{"compound": "low-density non-crystalline InGaZnO4 (mass density 5.24 g/cm³)", "system": "O atom (bonded to 1 In, 1 Ga and 1 Zn; 3.35 Å from the defect) at interstitial H (charge -1; as H on metal; nearest metals Zn at 1.7 Å, Zn at 1.8 Å, Zn at 2.9 Å, In at 3.0 Å and Ga at 3.6 Å)", "method": "LAK on r²SCAN geometries", "remark": "such values missed their lab check; a learned potential made the glass; usually not the lowest form at this charge; includes a lasting rearrangement of the glass", "quadrupole coupling C_Q of ¹⁷O [MHz]": 4.59}